{"compound": "rutile WO2", "space_group": "P42/mnm", "system": "N substituting for O, 6.25% N", "method": "PBEsol", "density of states within about 0.4 eV of the Fermi energy [states/eV per atom]": 0.308}